First-principles data

MVS gives rhombohedral ordered AlAs0.5Sb0.5 (R3m) (+3% [0001] uniaxial strain, lateral dimensions fixed) a calculated direct band gap of 1.520 eV.
r²SCAN50 predicts that monoclinic Sr2SnI6 (C2/m) (biaxial ε_∥ = -1.5%, (001) plane) has a calculated direct band gap of 5.361 eV.